Computed values

| Crystal | Space group | System | Theory | Result |
|---|---|---|---|---|
| YSc<sub>4</sub>N<sub>5</sub> | Immm | (100) biaxial strain, ε<sub>∥</sub> = -3%, ε<sub>⊥</sub> = 0 | PBE | mean nearest-neighbor separation 2.224 Å; shortest Sc–neighbor distance in the first coordination shell 2.214 Å; longest Sc–neighbour distance in the first coordination sphere 2.298 Å |
| AgGaSeTe | Fmmm | using the InGaSeTe cell parameters | PBEsol | mean nearest-neighbor separation 2.715 Å; average Ag-site bond length (10 nearest neighbors) 3.376 Å |
| ScGaN<sub>2</sub> | P4/mmm | (001) biaxial strain, ε<sub>∥</sub> = +4.5%, ε<sub>⊥</sub> = 0 | PBE | mean nearest-neighbor separation 2.219 Å; shortest Sc–neighbor distance in the first coordination shell 2.219 Å; longest Sc–neighbour distance in the first coordination sphere 2.302 Å |
| CoNi2Cu | P2/m | -2.4% uniaxial strain along [010], other dimensions held | PBEsol | mean nearest-neighbor separation 2.384 Å; shortest Ni–neighbor distance in the first coordination shell 2.384 Å; longest Ni–neighbour distance in the first coordination sphere 2.466 Å |
| InGa<sub>3</sub>N<sub>4</sub> | P3m1 | -3% strain along the [0001] axis, no transverse cell relaxation | PBEsol | mean nearest-neighbor separation 1.938 Å; shortest In–neighbor distance in the first coordination shell 2.054 Å; longest In–neighbour distance in the first coordination sphere 2.130 Å |
| WMo<sub>3</sub>Te<sub>8</sub> | Imm2 | +2.4% strain along the [010] axis, no transverse cell relaxation | rev-vdW-DF2 | mean nearest-neighbor separation 2.734 Å; shortest W–neighbor distance in the first coordination shell 2.736 Å; longest W–neighbour distance in the first coordination sphere 2.738 Å |
| MgCoGeO<sub>4</sub> | Imma | (010) biaxial strain, ε<sub>∥</sub> = +1%, ε<sub>⊥</sub> = 0 | PBEsol | mean nearest-neighbor separation 1.938 Å; shortest O–neighbor distance in the first coordination shell 1.869 Å; longest O–neighbour distance in the first coordination sphere 2.102 Å |
| Cs<sub>2</sub>AuAsCl<sub>6</sub> | P4/mmm | using the Cs<sub>2</sub>AuSbCl<sub>6</sub> cell parameters | PBEsol | mean nearest-neighbor separation 2.780 Å; average As-site bond length (6 nearest neighbors) 2.562 Å |
| Sr<sub>2</sub>TiNbO<sub>6</sub> | P4/mmm | (001) biaxial strain, ε<sub>∥</sub> = -3%, ε<sub>⊥</sub> = 0 | PBE | mean nearest-neighbor separation 2.105 Å; shortest Sr–neighbor distance in the first coordination shell 2.704 Å; longest Sr–neighbour distance in the first coordination sphere 2.878 Å |
| Na<sub>4</sub>MgTe<sub>2</sub>Cl<sub>2</sub> | I4/mmm | -2.25% strain along the [110] axis, no transverse cell relaxation | PBE | mean nearest-neighbor separation 2.779 Å; shortest Cl–neighbor distance in the first coordination shell 2.591 Å; longest Cl–neighbour distance in the first coordination sphere 2.955 Å |
| Sr<sub>2</sub>TlAsI<sub>2</sub> | P-6m2 | (0001) biaxial strain, ε<sub>∥</sub> = +2.25%, ε<sub>⊥</sub> = 0 | PBE | mean nearest-neighbor separation 3.389 Å; shortest Sr–neighbor distance in the first coordination shell 3.197 Å; longest Sr–neighbour distance in the first coordination sphere 3.615 Å |
| In<sub>2</sub>GaAlN<sub>4</sub> | Cm | +2% strain along the [100] axis, no transverse cell relaxation | PBE | mean nearest-neighbor separation 2.002 Å; shortest Ga–neighbor distance in the first coordination shell 1.942 Å; longest Ga–neighbour distance in the first coordination sphere 2.044 Å |